Crystal, Space group, System, Functional, Remark, Result
AlOs, "Pm-3m, cubic", "vacancy-assisted Ti migration, initial Ti substitution on the Os sublattice with an Os vacancy, most stable pair places Ti on an Al site, chemical-potential bounds set by the pure elements or zero vacancy formation energy, no other compounds considered", RPBE on r2SCAN geometries, the same calculation in r2SCAN missed its lab check; an upper bound; diffusion in real samples may be far faster, activation energy for diffusion including vacancy formation in the osmium-rich limit 3.80 eV; activation energy for diffusion including vacancy formation in the aluminum-rich limit 3.08 eV
AlNi, "Pm-3m, cubic", "vacancy-assisted Sb migration, Al-site species + V_Al pair, chemical-potential range cut off by elemental precipitation or spontaneous vacancies, stability against other compounds not imposed", optB86b-vdW on r2SCAN geometries, the same calculation in r2SCAN missed its lab check; an upper bound; diffusion in real samples may be far faster, activation energy for diffusion including vacancy formation in the nickel-rich limit 2.24 eV; activation energy for diffusion including vacancy formation in the aluminum-rich limit 3.31 eV
TaN, P-62m, "Mo migration by the vacancy mechanism, on Ta's site, paired with a vacancy of Ta, rich limits set by the pure elements or spontaneous vacancies, ignoring other compounds", RPBE on r2SCAN geometries, the same calculation in r2SCAN missed its lab check; may not be converged with the cell's size; diffusion in real samples may be far faster, activation energy for diffusion including vacancy formation in the tantalum-rich limit 5.97 eV; activation energy for diffusion including vacancy formation in the nitrogen-rich limit 4.00 eV
MoSi2, "I4/mmm, tetragonal", "vacancy-assisted Mg migration, Si-site species + V_Si pair, chemical-potential range cut off by elemental precipitation or spontaneous vacancies, stability against other compounds not imposed", optB86b-vdW on r2SCAN geometries, the same calculation in r2SCAN missed its lab check; may not be converged with the cell's size; diffusion in real samples may be far faster, activation energy for diffusion including vacancy formation in the molybdenum-rich limit 2.43 eV; activation energy for diffusion including vacancy formation in the silicon-rich limit 3.12 eV
Hf, "P63/mmc, hexagonal", "vacancy-assisted Nb migration, substituting for Hf, as a complex with a vacant Hf site", r²SCAN, this method missed its lab check on differences between solutes, intrinsic diffusion activation energy (equilibrium vacancies) 3.23 eV; diffusion activation energy at constant vacancy concentration 0.71 eV
ZrSi2, Cmcm, "Be migration by the vacancy mechanism, on Si's site, paired with a vacancy of Si, axes c < a < b, rich limits set by the pure elements or spontaneous vacancies, ignoring other compounds", optB86b-vdW on r2SCAN geometries, the same calculation in r2SCAN missed its lab check; diffusion in real samples may be far faster, activation energy for diffusion including vacancy formation in the zirconium-rich limit 1.51 eV; activation energy for diffusion including vacancy formation in the silicon-rich limit 2.51 eV
MoP, "P-6m2, hexagonal", "vacancy-assisted Ti migration, Mo-site species + V_Mo pair, chemical-potential range cut off by elemental precipitation or spontaneous vacancies, stability against other compounds not imposed", optB86b-vdW on r2SCAN geometries, the same calculation in r2SCAN missed its lab check; a structure wasn't relaxed in its final electronic state; a saddle isn't fully relaxed; diffusion in real samples may be far faster, activation energy for diffusion including vacancy formation in the molybdenum-rich limit 6.20 eV; activation energy for diffusion including vacancy formation in the phosphorus-rich limit 4.83 eV
Pd2Si, "P-62m, hexagonal", "vacancy-assisted Ru migration, Pd-site species + V_Pd pair, chemical-potential range cut off by elemental precipitation or spontaneous vacancies, stability against other compounds not imposed", PBEsol on r2SCAN geometries, the same calculation in r2SCAN missed its lab check; diffusion in real samples may be far faster, activation energy for diffusion including vacancy formation in the palladium-rich limit 3.12 eV; activation energy for diffusion including vacancy formation in the silicon-rich limit 1.97 eV
HfC, "Fm-3m, cubic", "vacancy-assisted W migration, Hf-site species + V_Hf pair, chemical-potential range cut off by elemental precipitation or spontaneous vacancies, stability against other compounds not imposed", PBEsol on r2SCAN geometries, the same calculation in r2SCAN missed its lab check; a lower path may be missing; diffusion in real samples may be far faster, activation energy for diffusion including vacancy formation in the hafnium-rich limit 13.73 eV; activation energy for diffusion including vacancy formation in the carbon-rich limit 12.52 eV
AlRu, "Pm-3m, cubic", "vacancy-assisted Cd migration, Al-site species + V_Al pair, chemical-potential range cut off by elemental precipitation or spontaneous vacancies, stability against other compounds not imposed", optB86b-vdW on r2SCAN geometries, the same calculation in r2SCAN missed its lab check; a structure wasn't relaxed in its final electronic state; an upper bound; the vacancy wasn't relaxed in its final electronic state; diffusion in real samples may be far faster, activation energy for diffusion including vacancy formation in the ruthenium-rich limit 5.26 eV; activation energy for diffusion including vacancy formation in the aluminum-rich limit 6.52 eV
ZrN, "Fm-3m, cubic", "vacancy-assisted Cd migration, Zr-site species + V_Zr pair, chemical-potential range cut off by elemental precipitation or spontaneous vacancies, stability against other compounds not imposed", PBEsol on r2SCAN geometries, the same calculation in r2SCAN missed its lab check; diffusion in real samples may be far faster, activation energy for diffusion including vacancy formation in the zirconium-rich limit 7.01 eV; activation energy for diffusion including vacancy formation in the nitrogen-rich limit 4.04 eV
Al2Pt, "Fm-3m, cubic", "vacancy-assisted Be migration, Al-site species + V_Al pair, chemical-potential range cut off by elemental precipitation or spontaneous vacancies, stability against other compounds not imposed", RPBE on r2SCAN geometries, the same calculation in r2SCAN missed its lab check; diffusion in real samples may be far faster, activation energy for diffusion including vacancy formation in the platinum-rich limit 1.62 eV; activation energy for diffusion including vacancy formation in the aluminum-rich limit 2.94 eV
TiSi2, "Fddd, orthorhombic", "vacancy-assisted K migration, Si-substitutional, in a pair with V_Si, axes chosen so that c > b > a, rich limits at Δμ_i = 0 or zero vacancy formation energy, whichever is reached first, without other compounds", r²SCAN, this method missed its lab check; diffusion in real samples may be far faster, activation energy for diffusion including vacancy formation in the titanium-rich limit 1.89 eV; activation energy for diffusion including vacancy formation in the silicon-rich limit 2.68 eV
TiSi, "Pnma, orthorhombic", "vacancy-assisted Sc migration, substituting for Ti, with an Ti vacancy partner, cell setting b < c < a, rich conditions bounded by the elemental phases or by spontaneous vacancy formation, other compounds neglected", optB86b-vdW on r2SCAN geometries, the same calculation in r2SCAN missed its lab check; diffusion in real samples may be far faster, activation energy for diffusion including vacancy formation in the titanium-rich limit 6.36 eV; activation energy for diffusion including vacancy formation in the silicon-rich limit 4.81 eV
NbN, "P-6m2, hexagonal", "vacancy-assisted Ag migration, Nb-site species + V_Nb pair, chemical-potential range cut off by elemental precipitation or spontaneous vacancies, stability against other compounds not imposed", optB86b-vdW on r2SCAN geometries, the same calculation in r2SCAN missed its lab check; diffusion in real samples may be far faster, activation energy for diffusion including vacancy formation in the niobium-rich limit 5.83 eV; activation energy for diffusion including vacancy formation in the nitrogen-rich limit 3.16 eV
Ni3Si, "Pm-3m, cubic", "vacancy-assisted Li migration, Ni-site species + V_Ni pair, chemical-potential range cut off by elemental precipitation or spontaneous vacancies, stability against other compounds not imposed", PBEsol on r2SCAN geometries, the same calculation in r2SCAN missed its lab check; an upper bound; diffusion in real samples may be far faster, activation energy for diffusion including vacancy formation in the nickel-rich limit 2.69 eV; activation energy for diffusion including vacancy formation in the silicon-rich limit 1.99 eV
MoC, "P-6m2, hexagonal", "vacancy-assisted Cd migration, C-site species + V_C pair, chemical-potential range cut off by elemental precipitation or spontaneous vacancies, stability against other compounds not imposed", PBEsol on r2SCAN geometries, the same calculation in r2SCAN missed its lab check; an upper bound; diffusion in real samples may be far faster, activation energy for diffusion including vacancy formation in the molybdenum-rich limit 3.58 eV; activation energy for diffusion including vacancy formation in the carbon-rich limit 4.03 eV
Al3Ru2, "I4/mmm, tetragonal", "vacancy-assisted Si migration, initial Si substitution on the Ru sublattice with an Ru vacancy, most stable pair places Si on an Al site, chemical-potential bounds set by the pure elements or zero vacancy formation energy, no other compounds considered", PBEsol on r2SCAN geometries, the same calculation in r2SCAN missed its lab check; may not be converged with the cell's size; an upper bound; diffusion in real samples may be far faster, activation energy for diffusion including vacancy formation in the ruthenium-rich limit 4.46 eV; activation energy for diffusion including vacancy formation in the aluminum-rich limit 2.78 eV
RhSi, "Pnma, orthorhombic", "vacancy-assisted Y migration, Rh-substitutional, in a pair with V_Rh, axes chosen so that c > a > b, rich limits at Δμ_i = 0 or zero vacancy formation energy, whichever is reached first, without other compounds", optB86b-vdW on r2SCAN geometries, the same calculation in r2SCAN missed its lab check; may not be converged with the cell's size; an upper bound; diffusion in real samples may be far faster, activation energy for diffusion including vacancy formation in the rhodium-rich limit 3.69 eV; activation energy for diffusion including vacancy formation in the silicon-rich limit 2.12 eV
Au, Fm-3m, "Co migration by the vacancy mechanism, on Au's site, paired with a vacancy of Au", optB86b-vdW on r2SCAN geometries, the same calculation in r2SCAN missed its lab check on differences between solutes, intrinsic diffusion activation energy (equilibrium vacancies) 1.37 eV; diffusion activation energy at constant vacancy concentration 0.76 eV
Mo2C, "Pbcn, orthorhombic", "vacancy-assisted Os migration, substituting for Mo, with an Mo vacancy partner, cell setting a < c < b, rich conditions bounded by the elemental phases or by spontaneous vacancy formation, other compounds neglected", RPBE on r2SCAN geometries, the same calculation in r2SCAN missed its lab check; diffusion in real samples may be far faster, activation energy for diffusion including vacancy formation in the molybdenum-rich limit 4.86 eV; activation energy for diffusion including vacancy formation in the carbon-rich limit 4.59 eV
ZrC, "Fm-3m, cubic", "vacancy-assisted Li migration, Zr-site species + V_Zr pair, chemical-potential range cut off by elemental precipitation or spontaneous vacancies, stability against other compounds not imposed", RPBE on r2SCAN geometries, the same calculation in r2SCAN missed its lab check; diffusion in real samples may be far faster, activation energy for diffusion including vacancy formation in the zirconium-rich limit 8.27 eV; activation energy for diffusion including vacancy formation in the carbon-rich limit 7.40 eV
AlTi2N, "P63/mmc, hexagonal", "vacancy-assisted Pd migration, substituting for Al, as a complex with a vacant Al site", RPBE on r2SCAN geometries, the same calculation in r2SCAN missed its lab check; diffusion in real samples may be far faster, activation energy for diffusion including the vacancy formation energy relative to bulk aluminum 3.74 eV
CoSi2, "Fm-3m, cubic", "vacancy-assisted Zn migration, Si-site species + V_Si pair, chemical-potential range cut off by elemental precipitation or spontaneous vacancies, stability against other compounds not imposed", r²SCAN, this method missed its lab check; a structure wasn't relaxed in its final electronic state; an upper bound; diffusion in real samples may be far faster, activation energy for diffusion including vacancy formation in the cobalt-rich limit 3.04 eV; activation energy for diffusion including vacancy formation in the silicon-rich limit 3.66 eV
AlMo3, "Pm-3n, cubic", "vacancy-assisted Sn migration, Mo-site species + V_Mo pair, chemical-potential range cut off by elemental precipitation or spontaneous vacancies, stability against other compounds not imposed", optB86b-vdW on r2SCAN geometries, the same calculation in r2SCAN missed its lab check; an upper bound; diffusion in real samples may be far faster, activation energy for diffusion including vacancy formation in the molybdenum-rich limit 5.53 eV; activation energy for diffusion including vacancy formation in the aluminum-rich limit 5.22 eV
AlTi2C, "P63/mmc, hexagonal", "vacancy-assisted Pt migration, substituting for Al, as a complex with a vacant Al site", RPBE on r2SCAN geometries, the same calculation in r2SCAN missed its lab check; diffusion in real samples may be far faster, activation energy for diffusion including the vacancy formation energy relative to bulk aluminum 3.40 eV
Ta2C, "P-3m1, trigonal", "vacancy-assisted Sc migration, Ta-site species + V_Ta pair, chemical-potential range cut off by elemental precipitation or spontaneous vacancies, stability against other compounds not imposed", r²SCAN, this method missed its lab check; diffusion in real samples may be far faster, activation energy for diffusion including vacancy formation in the tantalum-rich limit 8.68 eV; activation energy for diffusion including vacancy formation in the carbon-rich limit 7.58 eV
IrSi, "Pnma, orthorhombic", "vacancy-assisted Li migration, Si-substitutional, in a pair with V_Si, axes chosen so that c > a > b, rich limits at Δμ_i = 0 or zero vacancy formation energy, whichever is reached first, without other compounds", optB86b-vdW on r2SCAN geometries, the same calculation in r2SCAN missed its lab check; diffusion in real samples may be far faster, activation energy for diffusion including vacancy formation in the iridium-rich limit 2.78 eV; activation energy for diffusion including vacancy formation in the silicon-rich limit 4.08 eV
Al2Au, "Fm-3m, cubic", "vacancy-assisted Pd migration, Al-site species + V_Al pair, chemical-potential range cut off by elemental precipitation or spontaneous vacancies, stability against other compounds not imposed", optB86b-vdW on r2SCAN geometries, the same calculation in r2SCAN missed its lab check; diffusion in real samples may be far faster, activation energy for diffusion including vacancy formation in the gold-rich limit 1.85 eV; activation energy for diffusion including vacancy formation in the aluminum-rich limit 2.51 eV
AlSc, "Pm-3m, cubic", "vacancy-assisted W migration, initial W substitution on the Sc sublattice with an Sc vacancy, most stable pair places W on an Al site, chemical-potential bounds set by the pure elements or zero vacancy formation energy, no other compounds considered", r²SCAN, this method missed its lab check; diffusion in real samples may be far faster, activation energy for diffusion including vacancy formation in the scandium-rich limit 2.54 eV; activation energy for diffusion including vacancy formation in the aluminum-rich limit 1.56 eV
ZrB2, "P6/mmm, hexagonal", "vacancy-assisted Ca migration, Zr-site species + V_Zr pair, chemical-potential range cut off by elemental precipitation or spontaneous vacancies, stability against other compounds not imposed", optB86b-vdW on r2SCAN geometries, the same calculation in r2SCAN missed its lab check; may not be converged with the cell's size; diffusion in real samples may be far faster, activation energy for diffusion including vacancy formation in the zirconium-rich limit 11.33 eV; activation energy for diffusion including vacancy formation in the boron-rich limit 8.17 eV
WSi2, "I4/mmm, tetragonal", "vacancy-assisted vanadium migration, W-site species + V_W pair, chemical-potential range cut off by elemental precipitation or spontaneous vacancies, stability against other compounds not imposed", optB86b-vdW on r2SCAN geometries, the same calculation in r2SCAN missed its lab check; may not be converged with the cell's size; an upper bound; diffusion in real samples may be far faster, activation energy for diffusion including vacancy formation in the tungsten-rich limit 9.44 eV; activation energy for diffusion including vacancy formation in the silicon-rich limit 8.52 eV